Within HSE, a neutral europium vacancy in europium dicarbide [I4/mmm, no. 139] (24-atom host supercell, C-rich regime) (remark: doubtful: it includes the strain energy of another functional's geometry) is found to have a ΔEf of 5.41 eV.
A (11-20)-oriented surface of Co3Al [P-6m2, no. 187] (film thickness 3.8 Å) was studied in r²SCAN, where its mean density of states in a window of roughly ±0.2 eV centred on EF equals 0.707 states/eV per atom, its spin polarization near the Fermi level equals -52.28 % and its highest spin magnetic moment among all atomic sites equals 2.061 μB.
A neutral titanium vacancy (next to 1 Ge and 4 Si) in ordered TiVGe0.5Si0.5 [P4mm, no. 99] (24-atom supercell, referenced to the pure elements) was studied in DFT-LDA (remark: doubtful: it includes the strain energy of another functional's geometry), where its ΔEf equals 4.26 eV.
Within r²SCAN, a niobium atom occupying a scandium lattice site in ScNi2In [Fm-3m, no. 225] (12.5% Nb-doped) is found to have a unit-cell edge length a of 6.213 angstrom, an average distance from the dopant site to its 8 nearest neighbors of 2.601 angstrom and a relative change in volume per atom of -0.381 %.